Calculated properties

r2SCAN+U shifted to the HSE06 gap predicts that FeTaO4 (space group C2/m) has a refractive index n (λ → ∞) of 2.08, a high-frequency dielectric constant of 4.31, a n(589 nm) of 2.14, a static electronic birefringence of 0.072, a double refraction for 589 nm light of 0.082 and an Abbe coefficient of 21.
r2SCAN+rVV10 gives Ce2NiSiI2 (space group P3m1) an effective density of states at the valence band edge at 300 K of 6.9e+19 cm^-3, an energy separation to the next valence band of the same spin of 0.00 eV and a separation of the valence-band edges of the two spin channels of 0.10 eV.
DFT-r2SCAN predicts that Ca2CoIrN2 (space group Pmmm) has an average Bader volume of Ca of 12.6 Å3, an average Bader volume of Co of 18.0 Å3, an average Bader volume of Ir of 24.9 Å3 and an average Bader volume of N of 13.2 Å3.
DFT-r2SCAN predicts that InTaSe2 (space group P-6m2) has an average interband ε₂ between 800 and 2500 nm of 18.